- TiTa$_2$AlC$_2$ (No. 194): rev-vdW-DF2 calculated band gap 0.00 eV
- Pb$_3$Zn$_2$Te$_5$ (No. 119), on the lattice of Hg3Zn2Te5: TASK calculated smallest direct gap 0.854 eV
- PbI2 (Cmc21): rev-vdW-DF2 calculated band gap 2.16 eV [experiment: PbI2 (hexagonal, P-3m1): band gap = 2.57 eV]
- α-PtO$_2$ (No. 186), +2% biaxial strain in the (0001) plane, other dimensions held: evGW@r2SCAN calculated smallest direct gap 3.605 eV
- Sn$_2$Pb$_2$CGe$_3$ (No. 25): MACE-MPA-0 (machine-learned potential) energy of formation 0.44 eV per atom
- K$_2$RhO$_2$F (No. 164): B3LYP calculated band gap 3.50 eV
- FeMoAl (No. 164): DFT (LDA) (remark: not the ground state; doubtful: it includes the strain energy of another functional's geometry) energy of mixing from Fe2Al and Mo2Al in the P-3m1 structure 103.3 meV/atom
- ScGe2SbSe5 (Cm): hybrid DFT (HSE06) energy of formation -0.65 eV per atom